Simulation summary

r2SCAN+U+rVV10 run on CoPa6Br15 (cobalt protactinium bromide) [Im-3m] finished: occupied Br 4p band center relative to the valence band maximum = -4.35 eV
hybrid DFT (HSE06) run on CoAl3O6 (cobalt aluminum oxide) [R3] finished: calculated electronic band gap = 4.77 eV
DFT (r2SCAN) run on Au5Sb (gold antimonide) [Cmmm] finished: average atomic basin volume of gold from Bader analysis = 18.7 Å³, average atomic basin volume of antimony from Bader analysis = 19.0 Å³
DFT (r2SCAN) run on intermetallic Cu7Ag [C2/m] finished: number of electrons in occupied 3d states per Cu atom = 9.8, occupied Cu 3d band centre relative to E_F = -2.91 eV, number of electrons in occupied 4d states per Ag atom = 9.8, occupied Ag 4d band centre relative to E_F = -5.58 eV
r2SCAN+rVV10 shifted to the HSE06 gap run on C4H6ClCuN10 [P2/c] finished: long-wavelength index of refraction = 2.01, high-frequency dielectric constant ε_∞ = 4.05, optical birefringence (λ → ∞) = 0.385, Δn at 589 nm = 0.699, absorption threshold for vertical transitions at α = 1 μm⁻¹ = 1.56 eV, calculated energy difference ΔE (absorption onset minus band gap) = 0.16 eV
r2SCAN+rVV10 run on Tl2LaInCl6 [P21/c] finished: number of electrons in occupied 6s states per Tl atom = 1.9, occupied Tl 6s band center relative to the valence band maximum = -3.60 eV, number of electrons in occupied 6p states per Tl atom = 0.7, number of electrons in occupied 5d states per La atom = 1.5, number of electrons in occupied 4f states per La atom = 0.2, occupied La 4f band center relative to the valence band maximum = -2.08 eV
r2SCAN+rVV10 run on C14H10ClNO3S [P-1] finished: [110] hole mass = 2.3 m_e, hole effective mass at 3° from [1−10] = 6.1 m_e
hybrid DFT (HSE06) run on Cd2OSe [Cmc2_1] finished: calculated electronic band gap = 0.33 eV
DFT (r2SCAN) run on Ag3MnSc3S8 (silver manganese scandium sulfide) [R-3m] finished: formation energy relative to the convex hull = 54 meV atom⁻¹, crystal binding energy relative to isolated atoms = 4.41 eV atom⁻¹, D_calc = 4.23 g/cm3
r2SCAN+rVV10 run on C10H5Ag2N3O4 [Cc] finished: formation energy relative to the convex hull = 222 meV atom⁻¹, crystal binding energy relative to isolated atoms = 5.31 eV atom⁻¹, D_calc = 2.90 g/cm3
r2SCAN+rVV10 run on Rb3UPu2Te6 (rubidium uranium plutonium telluride) [C2/m] finished: m_e* = 10.00 m_e
DFT (r2SCAN) run on La3Re2O10 [C2/m] finished: ⟨q_Bader⟩(La) = 2.23 e, ⟨q_Bader⟩(Re) = 2.58 e, ⟨q_Bader⟩(O) = -1.19 e